Simulation summary

| compound | symmetry | method | calculated band-gap energy [eV] |
|---|---|---|---|
| BaLa2O2F4 | #139 | DD-r²SCANH with spin-orbit coupling | 7.42 |
| Ca25Mg2O27 | R-3m | r²SCAN+rVV10 | 4.26 |